Computed values

Q: What does r2SCAN give for the La_Zr–P_Si pair in zircon (O4SiZr) (charge -2, atom: P with 3 O at 1.56 to 1.58 Å and 1 Si at 2.30 Å, part of the defect)?
A: The Bader charge of P (ground state) is 2.31 e.

Task: estimate the r2SCAN result for the Be_In–V_P pair in ZB InP (charge state +2).
Answer: Bader charge of P (mean over 3 atoms 5.6 Å from the defect's centre) -0.81 e

Task: estimate the r2SCAN result for interstitial P (P_i) diffusion in NTi2 in P42/mnm (stable site: P on an N site with the N kicked out, topmost saddle for [001] hopping, P surrounded by 6 Ti and 2 N).
Answer: Bader charge of P -1.54 e and Bader volume of P 17.6 Å³

Q: What does r2SCAN give for P trapped at a vacancy of Si in CoSi2 in Fm-3m (P coordinated by 4 Co and 6 Si)?
A: The Bader charge of P is -0.33 e and the Bader volume of P is 14.7 Å³.